At the DFT (r2SCAN) level, Be2CaN2 (I4/mcm, tetragonal) shows an average QTAIM charge of Ca of 1.49 e, an average QTAIM charge of Be of 1.69 e and an average QTAIM charge of N of -2.44 e. According to DFT (r2SCAN), FeZn2 (Cmcm, orthorhombic) has a relative change in magnetic moment per unit volumetric strain, (dM/M)/(dV/V) of 0.50 and a K of 119 GPa. According to DFT (r2SCAN), AgCaFSe (P4/nmm, tetragonal) has an elastic constant C11 of 118 GPa, an elastic constant C12 of 46.1 GPa, an elastic constant C13 of 46.4 GPa, an elastic constant C33 of 89.0 GPa, an elastic constant C44 of 30.1 GPa and an elastic constant C66 of 33.9 GPa. At the r2SCAN+rVV10 level, BaLa4Se5 (C2/m, monoclinic) shows an incompressibility of 67 GPa. At the DFT (r2SCAN) level, La4AuO7 (C2/m) shows an ω_p of 2.29 eV, a Fermi-surface rms average of v_F of 9.31 ×10⁵ m/s, a λ × ρ_0 of 86.7 ×10⁻¹⁶ Ω m², a ħω_p,min of 0.02 eV, a maximum Drude plasma frequency of 3.96 eV and a ρλ product along the best axis of 29.0 ×10⁻¹⁶ Ω m². According to r2SCAN+U shifted to the HSE06 gap, FeIrKO6 (C2, monoclinic) has a principal refractive index at 589 nm (10° from a) of 2.34, a refractive index at 589 nm for light polarized nearly perpendicular to the ab plane of 2.48 and a n_b(589 nm) of 3.74. At the DFT (r2SCAN) level, CoYZn2 (Cmcm, orthorhombic) shows a relative change in magnetic moment per unit volumetric strain, (dM/M)/(dV/V) of 1.98 and a K of 75.8 GPa. According to DFT (r2SCAN), Ga2Ru2V3 (R-3m, rhombohedral) has an ω_p of 2.46 eV, a Fermi-surface rms average of v_F of 3.43 ×10⁵ m/s, a λ × ρ_0 of 28.5 ×10⁻¹⁶ Ω m², a ħω_p,min of 1.70 eV, a maximum Drude plasma frequency of 2.76 eV and a ρλ product along the best axis of 22.6 ×10⁻¹⁶ Ω m². According to DFT (r2SCAN), Mg2IrAu (P4/mmm) has a formation enthalpy of -0.5 eV per atom. According to r2SCAN with spin–orbit coupling, TlBa2AcF8 (I-4m2) has a spin splitting of the valence band of 4 meV and a spin-splitting energy ΔE (CB) of 34 meV. According to DFT (r2SCAN), Co6Ga5 (C2/m) has a volume per atom of 13 Å3/atom. At the DFT (r2SCAN) level, O6ScSr2Te (R-3, rhombohedral) shows a volume per atom of 14 Å3/atom.